Calculated properties

- (2×1) Si(100) with one chlorine atom chemisorbed on each atom of the surface dimers, etch step FNO(g) → F (held as an anion, near the surface but with no covalent bond to it) + NO (near the surface, with no covalent bond to it), with none of the surface's bonds parted, where the NO is held as a cation (the first reaction of FNO near the Si-Si back bond of (*Si)2(*SiCl)SiCl), 1.18 nm² cell: r²SCAN+rVV10 (remark: the saddle may be that of another motion) change in the cell's outward dipole (at the transition state, from the surface before the step) 0.47 e Å, Hirshfeld charge of the reacting Si atom (at the transition state) 0.10 e, Hirshfeld charge of the reacting F atom (at the transition state) -0.19 e, Hirshfeld charge of the reacting N atom (at the transition state) 0.23 e
- Ge(111) surface with each topmost Ge atom bonded to one H atom, etch step (*Ge)GeF3 + H2O(g) → *GeH + GeF3(OH)(g) (H2O breaking the last Ge-Ge back bond; once the site has reacted with 2 HF), 1.25 nm² cell: r²SCAN+rVV10 (remark: may include the relief of strain in an etched pit) change in the cell's outward dipole (after the step, with any gaseous product gone, from the surface before the step) 0.51 e Å
- α-cristobalite SiO2(101) with 4.9 NH2 per nm², etch step (*O)3Si(NH2) + HCl(g) → (*O)3SiCl + NH3(g) (HCl replacing NH2), 1.63 nm² cell: r²SCAN+rVV10 (remark: the surface is metastable, as it has a lower form) change in the cell's outward dipole (after the step, with any gaseous product gone, from the surface before the step) -0.43 e Å